DFT results

Task: estimate the rev-vdW-DF2 result for surface-bound CH3C(C)O on aluminum-terminated RuAl(100).
Answer: d(C_ads–Al_surf), shortest 1.94 angstrom, d(C_ads–Ru_surf), shortest 2.29 angstrom, d(O_ads–Al_surf), shortest 1.83 angstrom, longest C–C bond in the adsorbed species 1.50 angstrom, max. C-H bond length (adsorbate) 1.10 angstrom and internal C-O bond length of the adsorbate 1.33 angstrom

Q: What does rev-vdW-DF2 give for surface-bound Al(CH3)3Cl on aluminum-terminated Al3Ti(110)?
A: The d(C_ads–Al_surf), shortest is 2.11 angstrom, the d(Cl_ads–Al_surf), shortest is 2.51 angstrom, the max. Al-C bond length (adsorbate) is 2.29 angstrom and the internal Al-Cl bond length of the adsorbate is 2.31 angstrom.

Q: What does rev-vdW-DF2 give for CCCC(CF2)O* on Al-terminated θ-CuAl2(001)?
A: The d(C_ads–Al_surf), shortest is 2.09 angstrom, the d(O_ads–Al_surf), shortest is 1.83 angstrom, the longest C–C bond in the adsorbed species is 1.48 angstrom, the internal C-O bond length of the adsorbate is 1.33 angstrom and the internal C-F bond length of the adsorbate is 1.38 angstrom.

Q: What does rev-vdW-DF2 give for CHC adsorbed on Al/Sc-terminated Al3Sc(111) precovered with 13.8 N per nm² (1.16 nm² cell) (remark: the surface itself rearranges; the layer rearranges into a lower form than its reference; the layer is metastable)?
A: The d(C_ads–Al_surf), shortest is 2.01 angstrom, the d(C_ads–Sc_surf), shortest is 2.71 angstrom, the internal C-C bond length of the adsorbate is 1.23 angstrom and the internal C-H bond length of the adsorbate is 1.08 angstrom.

Q: What does rev-vdW-DF2 give for CH3C(CH3)O adsorbed on Al-terminated γ-TiAl(110)?
A: The d(C_ads–Al_surf), shortest is 2.08 angstrom, the d(O_ads–Al_surf), shortest is 1.94 angstrom, the d(O_ads–Ti_surf), shortest is 2.15 angstrom, the internal C-C bond length of the adsorbate is 1.51 angstrom and the internal C-O bond length of the adsorbate is 1.55 angstrom.